Li6NBr3 (Fm-3m), at 12 GPa
functional: HSE06@PBE
calculated electronic band gap: 3.67 eV